Calculated properties

Task: estimate the PBEsol result for Th migration along the Σ9 (114)[1$\bar{1}$0] symmetrical tilt grain boundary in fcc Ir (remark: the same calculation in r2SCAN missed its lab check).
Answer: relative energy of substitutional Th, referenced to the most stable Th state there 0.00 eV and excess energy of the Th_Ir–V_Ir defect complex over the most favorable Th state there 0.25 eV